When CoNi3Mn2 [P2/m] (on the lattice of CoNi3Al2) is calculated with SevenNet-l3i5 (machine-learned potential), the lowest zone-centre optic mode frequency (negative when imaginary) is 94.50 cm⁻¹.
When kesterite-type MgCu2SnSe4 (shear strain of +4.5% between the [110] and [001] directions) is calculated with GGA-PBEsol, the lowest zone-centre optic mode frequency (negative when imaginary) is 55.72 cm⁻¹.
We ran GGA-PBEsol on WPt2Cu [Pmmm] and found that its lowest zone-centre optic mode frequency (negative when imaginary) is 97.71 cm⁻¹, its λ is 0.364 and its average distance an electron travels between collisions at 300 K is 7.125 nm.
When the rubidium gold hydride Rb2AuH5 [I4mm] (using the Cs2AuH5 cell parameters) is calculated with GGA-PBEsol, the lowest zone-centre optic mode frequency (negative when imaginary) is 47.40 cm⁻¹, the average high-frequency dielectric constant is 3.036, the directionally averaged long-wavelength refractive index is 1.742 and the ne − no is 0.202.
When the indium aluminum arsenide In5AlAs6 [P3m1] is calculated with N12, the lowest zone-centre optic mode frequency (negative when imaginary) is 29.40 cm⁻¹.
We ran GGA-PBEsol on the calcium lanthanum iron oxide Ca2LaFeO6 [Fm-3m] (remark: not the ground state; doubtful: two programs disagree under PBEsol) and found that its lowest zone-centre optic mode frequency (negative when imaginary) is -222.5 cm⁻¹.
When the Ca-Zn-Al compound Ca2ZnAl [Cmcm] is calculated with GGA-PBEsol, the lowest zone-centre optic mode frequency (negative when imaginary) is 87.29 cm⁻¹, the λ is 0.353 and the average distance an electron travels between collisions at 300 K is 6.185 nm.
We ran HSE on Ga2AlAsP4 [Amm2] and found that its lowest zone-centre optic mode frequency (negative when imaginary) is 62.78 cm⁻¹.
When the Mn-Cu compound MnCu8 [I4/mmm] (using the MnPt8 cell parameters) is calculated with MACE-MPA-0 (machine-learned potential), the lowest zone-centre optic mode frequency (negative when imaginary) is 76.72 cm⁻¹.
We ran r²SCAN on the silver mercury aluminum telluride AgHg2AlTe4 [I-42m] and found that its lowest zone-centre optic mode frequency (negative when imaginary) is 23.28 cm⁻¹, its Tr(κL)/3 at 300 K is 0.857 W/mK, its κL (⊥ c, 300 K) is 0.929 W/mK, its κL,c(300 K) is 0.714 W/mK and its isotropic average of the lattice thermal conductivity tensor at 300 K in the absence of isotopic disorder is 0.859 W/mK.
We ran GGA-PBEsol on the Ru-Co compound RuCo3 [R-3m] and found that its lowest zone-centre optic mode frequency (negative when imaginary) is 108.5 cm⁻¹.
We ran r²SCAN+D3(BJ) on LaFBr2 [P63/mmc] ([11-20] axis strained uniaxially by +1.5%) and found that its lowest zone-centre optic mode frequency (negative when imaginary) is 17.25 cm⁻¹.
We ran GGA-PBEsol on Mg4PdTl [I422] and found that its lowest zone-centre optic mode frequency (negative when imaginary) is 69.47 cm⁻¹.
When the Hf-Al compound HfAl5 [Cmmm] ([001] axis strained uniaxially by -1%) is calculated with r²SCAN, the lowest zone-centre optic mode frequency (negative when imaginary) is 151.1 cm⁻¹.
When Li5HBr3F [Cm] is calculated with SevenNet-l3i5 (machine-learned potential), the lowest zone-centre optic mode frequency (negative when imaginary) is -284.5 cm⁻¹.
When the Zr-Mo compound Zr5Mo2 [I4/mmm] is calculated with GGA-PBEsol, the lowest zone-centre optic mode frequency (negative when imaginary) is 26.57 cm⁻¹.